We ran DFT-r2SCAN on Pd<sub>2</sub>InF<sub>7</sub> (P2<sub>1</sub>/c, No. 14) and found that its computed band gap is 0.63 eV.